Calculated properties

Q: What does DFT (r2SCAN) give for Sc3Au2 in P4/mbm?
A: The Sc 3d electron count per atom (filled states) is 1.8, the scandium 3d band centre (filled states only, Fermi level at zero) is -1.68 eV, the Au 5d electron count per atom (filled states) is 9.5 and the gold 5d band centre (filled states only, Fermi level at zero) is -5.20 eV.

Task: estimate the DFT (r2SCAN) result for Ba6InGe2 in Immm.
Answer: Ge 4s electron count per atom (filled states) 1.7, germanium 4s band centre (filled states only, Fermi level at zero) -7.22 eV, Ge 4p electron count per atom (filled states) 4.0 and germanium 4p band centre (filled states only, Fermi level at zero) -1.03 eV

Task: estimate the DFT (r2SCAN) result for stannite-type CFTSe.
Answer: Sn 5p electron count per atom (filled states) 2.0, Se 4p electron count per atom (filled states) 4.7 and barycentre of the filled part of the Se 4p band referenced to the valence band edge Ev -3.78 eV

Q: What does DFT (r2SCAN) give for ScRu6Ge6 in P6/mmm?
A: The Ge 4p electron count per atom (filled states) is 2.6 and the germanium 4p band centre (filled states only, Fermi level at zero) is -3.96 eV.

Q: What does DFT (r2SCAN) give for BiBO3 in Pna21?
A: The Bi 6s electron count per atom (filled states) is 1.8, the barycentre of the filled part of the Bi 6s band referenced to the valence band edge Ev is -8.03 eV, the Bi 6p electron count per atom (filled states) is 1.3, the barycentre of the filled part of the Bi 6p band referenced to the valence band edge Ev is -3.77 eV, the B 2p electron count per atom (filled states) is 1.0 and the barycentre of the filled part of the B 2p band referenced to the valence band edge Ev is -4.49 eV.

Task: estimate the DFT (r2SCAN) result for LaCoNi2 in R-3m.
Answer: La 5d electron count per atom (filled states) 2.3, lanthanum 5d band centre (filled states only, Fermi level at zero) -2.49 eV, La 4f electron count per atom (filled states) 0.2, lanthanum 4f band centre (filled states only, Fermi level at zero) -1.94 eV, Co 3d electron count per atom (filled states) 7.6 and cobalt 3d band centre (filled states only, Fermi level at zero) -2.95 eV

Task: estimate the r2SCAN+U result for BaCo(CO3)2 in P-1.
Answer: O 2p electron count per atom (filled states) 4.9 and barycentre of the filled part of the O 2p band referenced to the valence band edge Ev -3.72 eV

Task: estimate the DFT (r2SCAN) result for Ru2ZrGa in P4/mmm.
Answer: Ga 4p electron count per atom (filled states) 2.1 and gallium 4p band centre (filled states only, Fermi level at zero) -3.42 eV

Q: What does DFT (r2SCAN) give for Ti2PtC in R-3m?
A: The Ti 3d electron count per atom (filled states) is 2.8, the titanium 3d band centre (filled states only, Fermi level at zero) is -2.68 eV, the Pt 5d electron count per atom (filled states) is 9.0, the platinum 5d band centre (filled states only, Fermi level at zero) is -3.72 eV, the C 2p electron count per atom (filled states) is 3.4 and the carbon 2p band centre (filled states only, Fermi level at zero) is -3.57 eV.

Q: What does DFT (r2SCAN) give for La5Pb3Sb in P63/mcm?
A: The La 5d electron count per atom (filled states) is 2.0, the lanthanum 5d band centre (filled states only, Fermi level at zero) is -1.73 eV, the La 4f electron count per atom (filled states) is 0.1, the lanthanum 4f band centre (filled states only, Fermi level at zero) is -1.10 eV, the Pb 6s electron count per atom (filled states) is 1.5 and the lead 6s band centre (filled states only, Fermi level at zero) is -8.23 eV.

Task: estimate the r2SCAN+U result for yttrium chromium borate in R32.
Answer: O 2p electron count per atom (filled states) 5.0 and barycentre of the filled part of the O 2p band referenced to the valence band edge Ev -3.94 eV

Q: What does r2SCAN+rVV10 give for K4BiH in Cmcm?
A: The H 1s electron count per atom (filled states) is 1.6 and the barycentre of the filled part of the H 1s band referenced to the valence band edge Ev is -2.65 eV.

Task: estimate the DFT (r2SCAN) result for YTaPd2Sn2 in Pmn21.
Answer: Y 4d electron count per atom (filled states) 2.1, barycentre of the filled part of the Y 4d band referenced to the valence band edge Ev -2.21 eV, Ta 5d electron count per atom (filled states) 3.8, barycentre of the filled part of the Ta 5d band referenced to the valence band edge Ev -2.32 eV, Pd 4d electron count per atom (filled states) 9.2 and barycentre of the filled part of the Pd 4d band referenced to the valence band edge Ev -4.02 eV

Task: estimate the DFT (r2SCAN) result for FrNaHgF6 in P312.
Answer: Hg 5d electron count per atom (filled states) 9.3, barycentre of the filled part of the Hg 5d band referenced to the valence band edge Ev -5.42 eV, F 2p electron count per atom (filled states) 5.6 and barycentre of the filled part of the F 2p band referenced to the valence band edge Ev -1.70 eV

Task: estimate the DFT (r2SCAN) result for NaSn2F5 in P42/nbc.
Answer: Sn 5s electron count per atom (filled states) 1.7, barycentre of the filled part of the Sn 5s band referenced to the valence band edge Ev -3.13 eV, Sn 5p electron count per atom (filled states) 0.9, barycentre of the filled part of the Sn 5p band referenced to the valence band edge Ev -3.02 eV, F 2p electron count per atom (filled states) 5.6 and barycentre of the filled part of the F 2p band referenced to the valence band edge Ev -3.83 eV

Q: What does DFT (r2SCAN) give for Sr2FeGeN in P21/m?
A: The Fe 3d electron count per atom (filled states) is 6.5, the iron 3d band centre (filled states only, Fermi level at zero) is -3.02 eV, the Ge 4s electron count per atom (filled states) is 1.7, the germanium 4s band centre (filled states only, Fermi level at zero) is -8.33 eV, the Ge 4p electron count per atom (filled states) is 3.9 and the germanium 4p band centre (filled states only, Fermi level at zero) is -1.81 eV.